DFT results

| formula | space group | method | highest zone-centre vibration of the computed cell [cm⁻¹] |
|---|---|---|---|
| BaSr₂Ru₃O₉ | R3m | SevenNet-0 (machine-learned potential) | 608.2 |